Calculated properties

- AgBi (P6₃/mmc, No. 194): r²SCAN+rVV10 absorption of a small sphere in water (400 to 700 nm) 19 μm²/μm³, absorption of a small sphere in water (700 to 1350 nm) 2.3 μm²/μm³
- CaLaPd₄Ge₂ (P6̄m2, No. 187): r2SCAN meta-GGA absorption of a small sphere in water (400 to 700 nm) 27 μm²/μm³, absorption of a small sphere in water (700 to 1350 nm) 6.5 μm²/μm³
- La₂PdCu₅ (Cmcm, No. 63): r2SCAN meta-GGA absorption of a small sphere in water (400 to 700 nm) 20 μm²/μm³, absorption of a small sphere in water (700 to 1350 nm) 5.2 μm²/μm³
- CaAg₆Ga₂ (P4/mmm, No. 123): r2SCAN meta-GGA absorption of a small sphere in water (400 to 700 nm) 24 μm²/μm³, absorption of a small sphere in water (700 to 1350 nm) 2.7 μm²/μm³
- Mg₂Ag₅Zn (Pbam, No. 55): r2SCAN meta-GGA absorption of a small sphere in water (400 to 700 nm) 18 μm²/μm³, absorption of a small sphere in water (700 to 1350 nm) 1.0 μm²/μm³
- Y₂Ni₃GaGe₄ (P4̄m2, No. 115): r2SCAN meta-GGA absorption of a small sphere in water (400 to 700 nm) 15 μm²/μm³, absorption of a small sphere in water (700 to 1350 nm) 7.0 μm²/μm³
- Y₂AuGe₂ (P4/mbm, No. 127): r2SCAN meta-GGA absorption of a small sphere in water (400 to 700 nm) 14 μm²/μm³, absorption of a small sphere in water (700 to 1350 nm) 5.6 μm²/μm³
- MnP-type RhSb: r2SCAN meta-GGA absorption of a small sphere in water (400 to 700 nm) 13 μm²/μm³, absorption of a small sphere in water (700 to 1350 nm) 5.1 μm²/μm³
- MgCoRh₂ (P4/mmm, No. 123): r2SCAN meta-GGA absorption of a small sphere in water (400 to 700 nm) 13 μm²/μm³, absorption of a small sphere in water (700 to 1350 nm) 3.4 μm²/μm³
- Mn₂Co (I4/mmm, No. 139): r2SCAN meta-GGA absorption of a small sphere in water (400 to 700 nm) 9.9 μm²/μm³, absorption of a small sphere in water (700 to 1350 nm) 4.1 μm²/μm³
- NiPd (R3̄m, No. 166): r2SCAN meta-GGA absorption of a small sphere in water (400 to 700 nm) 15 μm²/μm³, absorption of a small sphere in water (700 to 1350 nm) 3.3 μm²/μm³
- YAg₂Zn₁₀ (Fmmm, No. 69): r2SCAN meta-GGA absorption of a small sphere in water (400 to 700 nm) 14 μm²/μm³, absorption of a small sphere in water (700 to 1350 nm) 3.3 μm²/μm³
- Ti3BBi (Cmcm): r2SCAN meta-GGA absorption of a small sphere in water (400 to 700 nm) 14 μm²/μm³, absorption of a small sphere in water (700 to 1350 nm) 5.4 μm²/μm³
- BaMg2IrZn (P4/mmm): r2SCAN meta-GGA absorption of a small sphere in water (400 to 700 nm) 15 μm²/μm³, absorption of a small sphere in water (700 to 1350 nm) 15 μm²/μm³
- NbFeIrAl (F4̄3m, No. 216): r2SCAN meta-GGA absorption of a small sphere in water (400 to 700 nm) 8.2 μm²/μm³, absorption of a small sphere in water (700 to 1350 nm) 4.2 μm²/μm³
- Ru₃S₈ (R3̄, No. 148): r2SCAN meta-GGA absorption of a small sphere in water (400 to 700 nm) 5.8 μm²/μm³, absorption of a small sphere in water (700 to 1350 nm) 3.8 μm²/μm³
- La₂Rh₄ZnSn₃ (P4̄m2, No. 115): r2SCAN meta-GGA absorption of a small sphere in water (400 to 700 nm) 20 μm²/μm³, absorption of a small sphere in water (700 to 1350 nm) 6.7 μm²/μm³
- Y₂PdPt (P2₁/m, No. 11): r2SCAN meta-GGA absorption of a small sphere in water (400 to 700 nm) 19 μm²/μm³, absorption of a small sphere in water (700 to 1350 nm) 6.9 μm²/μm³
- ScHf2Ni4Si4 (Immm): r2SCAN meta-GGA absorption of a small sphere in water (400 to 700 nm) 13 μm²/μm³, absorption of a small sphere in water (700 to 1350 nm) 4.1 μm²/μm³
- NaZn₅ (P6/mmm, No. 191): r2SCAN meta-GGA absorption of a small sphere in water (400 to 700 nm) 15 μm²/μm³, absorption of a small sphere in water (700 to 1350 nm) 2.2 μm²/μm³
- Pt₂CuSn (Pmmn, No. 59): r2SCAN meta-GGA absorption of a small sphere in water (400 to 700 nm) 21 μm²/μm³, absorption of a small sphere in water (700 to 1350 nm) 6.5 μm²/μm³
- Pd5Au2Ga (I4/mmm): r2SCAN meta-GGA absorption of a small sphere in water (400 to 700 nm) 18 μm²/μm³, absorption of a small sphere in water (700 to 1350 nm) 3.5 μm²/μm³
- MgZrP2 (R-3m): r2SCAN meta-GGA absorption of a small sphere in water (400 to 700 nm) 15 μm²/μm³, absorption of a small sphere in water (700 to 1350 nm) 2.6 μm²/μm³
- CoRh2 (P-3m1): r2SCAN meta-GGA absorption of a small sphere in water (400 to 700 nm) 8.4 μm²/μm³, absorption of a small sphere in water (700 to 1350 nm) 1.6 μm²/μm³
- Pt₃Sn₂Sb (Cmcm, No. 63): r2SCAN meta-GGA absorption of a small sphere in water (400 to 700 nm) 19 μm²/μm³, absorption of a small sphere in water (700 to 1350 nm) 5.9 μm²/μm³
- Zr₂Pt₂Ag (P4/mbm, No. 127): r2SCAN meta-GGA absorption of a small sphere in water (400 to 700 nm) 15 μm²/μm³, absorption of a small sphere in water (700 to 1350 nm) 6.7 μm²/μm³
- Mg₅AgSn₄ (P4/mmm, No. 123): r2SCAN meta-GGA absorption of a small sphere in water (400 to 700 nm) 11 μm²/μm³, absorption of a small sphere in water (700 to 1350 nm) 1.4 μm²/μm³
- TiRuC (P6̄2m, No. 189): r2SCAN meta-GGA absorption of a small sphere in water (400 to 700 nm) 7.2 μm²/μm³, absorption of a small sphere in water (700 to 1350 nm) 3.9 μm²/μm³
- TaMoFe₄ (F4̄3m, No. 216): r2SCAN meta-GGA absorption of a small sphere in water (400 to 700 nm) 11 μm²/μm³, absorption of a small sphere in water (700 to 1350 nm) 3.8 μm²/μm³
- La₃NiAu₃ (Imm2, No. 44): r2SCAN meta-GGA absorption of a small sphere in water (400 to 700 nm) 24 μm²/μm³, absorption of a small sphere in water (700 to 1350 nm) 5.7 μm²/μm³
- Ca₂Ni₂In (Cmmm, No. 65): r2SCAN meta-GGA absorption of a small sphere in water (400 to 700 nm) 21 μm²/μm³, absorption of a small sphere in water (700 to 1350 nm) 6.8 μm²/μm³
- Nb₂Ni₉Al (P4/mmm, No. 123): r2SCAN meta-GGA absorption of a small sphere in water (400 to 700 nm) 8.8 μm²/μm³, absorption of a small sphere in water (700 to 1350 nm) 2.3 μm²/μm³